Relaxed structures from a DFT study of Si on Al's site next to Si on Al's site in Al2O3 (C2/m); on the Al site with 4 O at a mean 1.77 Å and the Al site with 4 O at a mean 1.77 Å

They can include metastable forms, forms that only their symmetry keeps from distorting, and reference structures, such as a clean host or a free molecule. Many lattices were held, and may come from another functional. Learned potentials proposed many of the starting structures, and made any amorphous part.

A supercell with the defect (74 Al, 114 O and 2 Si atoms, charge +1, net moment 1 μB), relaxed in HSE06:
190
Lattice="1.3533 11.64 -5.4554 -10.4556 5.82 -5.4297 3.1978 7.275 10.8979" pbc="T T T"
Al -8.436 14.547 -9.275
Al -8.421 17.461 -9.269
O -8.103 11.641 -7.568
O -8.037 14.538 -7.566
O -8.026 17.454 -7.561
Si -5.311 12.897 -7.091
Al -5.23 15.902 -7.051
O -4.171 11.64 -6.752
O -4.399 14.317 -6.805
Al -8.377 10.186 -6.441
Al -8.38 13.093 -6.439
Al -2.439 14.498 -6.429
Al -8.344 16.001 -6.43
O -6.467 10.181 -5.851
O -0.557 11.641 -5.81
O -6.469 13.098 -5.849
O -6.509 15.978 -5.797
O -6.509 18.904 -5.795
O -8.478 8.752 -5.069
O -2.572 10.194 -5.083
O -8.472 11.638 -5.066
O -2.571 13.085 -5.08
O -8.489 14.523 -5.067
O -2.618 15.966 -5.086
Al -6.658 5.81 -4.435
Al -6.651 8.697 -4.429
Al -0.737 10.181 -4.439
Al -6.66 11.636 -4.413
Al -0.732 13.101 -4.438
Al -6.657 14.576 -4.431
Al -6.666 17.469 -4.435
Al -6.661 20.373 -4.439
O -4.813 11.636 -4.152
O -4.811 8.721 -4.134
O 1.097 10.186 -4.127
O 1.105 13.099 -4.128
O -4.814 14.553 -4.13
O -4.825 17.463 -4.101
Al -3.889 7.264 -3.822
Al -3.877 10.178 -3.84
Al -3.879 13.095 -3.841
Al -3.889 16.009 -3.818
O -6.96 4.34 -3.304
O -6.964 7.255 -3.297
O -1.074 8.731 -3.317
O -6.946 10.172 -3.321
O -1.053 11.641 -3.317
O -6.948 13.098 -3.322
O -1.059 14.55 -3.316
O -6.975 16.012 -3.298
O -6.985 18.923 -3.298
O -6.969 21.828 -3.305
O -3.555 4.31 -2.107
O -3.507 7.245 -2.113
O -3.495 10.172 -2.13
O -3.491 13.089 -2.132
O -3.484 16.007 -2.112
O -3.48 18.915 -2.104
Al -0.688 5.819 -1.617
Al -6.568 7.224 -1.585
Al -0.681 8.732 -1.608
Al -6.565 10.163 -1.599
Al -0.66 11.639 -1.606
Al -6.564 13.092 -1.601
Al -0.654 14.551 -1.611
Al -6.573 16.009 -1.59
Al -0.664 17.464 -1.613
Al -6.578 18.92 -1.594
Al -6.566 21.828 -1.598
O 0.249 4.364 -1.323
O -5.661 5.741 -1.299
O 0.245 7.273 -1.317
O -5.643 8.697 -1.311
O 0.27 10.178 -1.322
O -5.637 11.629 -1.323
O 0.277 13.094 -1.324
O -5.635 14.553 -1.314
O 0.274 16.011 -1.323
O -5.64 17.467 -1.301
O -5.633 20.37 -1.304
Al -3.819 5.788 -0.976
Al -3.803 8.714 -0.984
Al -3.793 11.631 -0.993
Al 2.118 13.094 -0.999
Al -3.793 14.543 -0.991
Al -3.801 17.458 -0.978
Al -3.797 20.376 -0.982
O -1.956 2.902 -0.358
O -1.98 5.796 -0.367
O -1.972 8.721 -0.363
O -7.857 10.183 -0.352
O -1.96 11.638 -0.368
O -7.859 13.1 -0.358
O -1.955 14.554 -0.368
O -1.953 17.465 -0.341
O -3.958 7.258 0.383
O -3.949 10.183 0.374
O 1.96 11.63 0.365
O -3.943 13.103 0.372
O 1.96 14.553 0.365
O -3.938 16.021 0.389
O -3.938 18.916 0.407
O -3.931 21.812 0.389
Al -2.111 4.358 0.996
Al -2.123 7.27 1.002
Al -2.117 10.186 1.002
Al -8.009 11.641 1.01
Al -2.111 13.096 1.001
Al -2.097 15.984 0.979
Al -2.1 18.915 0.963
O -0.263 4.366 1.32
O -0.275 7.269 1.319
O -6.173 8.731 1.348
O -0.272 10.184 1.318
O -6.167 11.642 1.337
O -0.269 13.101 1.317
O -6.175 14.553 1.332
O -0.267 16.019 1.319
O -6.193 17.46 1.327
O -0.275 18.914 1.348
O -6.187 20.377 1.329
Al 0.68 2.917 1.613
Al 0.668 5.821 1.608
Al -5.24 7.277 1.641
Al 0.66 8.727 1.606
Al -5.235 10.186 1.629
Al 0.66 11.643 1.607
Al -5.235 13.1 1.621
Al 0.662 14.558 1.604
Al -5.249 16.01 1.62
Al 0.683 17.462 1.61
Al -5.269 18.917 1.618
O -2.429 5.812 2.136
O -2.424 8.73 2.139
O -2.417 11.65 2.135
O -2.408 14.57 2.133
O -2.392 17.458 2.174
O -2.393 20.37 2.175
O 1.078 2.913 3.321
O 1.075 5.825 3.314
O 1.058 8.739 3.314
O -4.826 10.184 3.338
O 1.04 11.666 3.32
O -4.83 13.103 3.33
O 0.994 14.604 3.328
O -4.836 16.019 3.326
O 1.108 17.472 3.313
O 1.108 20.359 3.317
Al -2.016 8.747 3.845
Al -2.011 11.686 3.84
Al -2.027 14.65 3.84
Si -2.112 17.657 3.806
O -1.09 7.283 4.137
O -1.094 10.212 4.132
O -6.97 11.635 4.147
O -1.108 13.17 4.134
O -6.973 14.56 4.143
O -1.2 16.237 4.089
Al 0.75 10.198 4.448
Al 0.765 4.368 4.454
Al 0.761 7.281 4.45
Al -5.134 11.645 4.464
Al 0.734 13.124 4.453
Al -5.135 14.557 4.464
Al 0.761 16.056 4.461
Al 0.877 18.914 4.463
O -3.304 8.729 5.117
O 2.581 10.196 5.074
O -3.304 11.647 5.094
O 2.571 13.117 5.071
O -3.306 14.573 5.097
O 2.597 16.012 5.08
O 0.612 5.826 5.814
O 0.604 8.729 5.813
O 0.59 11.651 5.817
O -5.286 13.096 5.833
O 0.578 14.587 5.805
Al 2.438 8.732 6.437
Al -3.447 10.204 6.437
Al 2.42 11.643 6.437
Al 2.428 14.56 6.434
O -1.622 10.167 6.781
O -1.623 13.084 6.783
Al -0.672 8.724 7.069
Al -0.696 11.627 7.069
O 2.143 7.277 7.578
O 2.119 10.187 7.575
O 2.106 13.101 7.572
Al 2.569 7.276 9.278
Al 2.523 10.18 9.282
